First-principles data

* CdHgZn₂S₃Se (Cm): vdW-DF-cx calculated energy gap 0.69 eV
* Lu₃Fe₂Co₆Ni (R-3m): PBEsol+DMFT maximum long-time d-shell magnetic moment in the paramagnetic phase 1.700 μ_B, max. d-shell μ_inst 2.305 μ_B, mass enhancement m*/m 2.699
* NiCu (Pm-3m), constrained to the IrCu lattice: optB86b-vdW net spin moment 0.13 μ_B/atom
* AgAlS2 (P3m1): r2SCAN+rVV10 E_form -0.91 eV per atom